rhombohedral BiSbAs$_2$ [R3m, rhombohedral], +0.5% uniaxial strain along [1-100] / HSEsol / calculated energy gap: 0.00 eV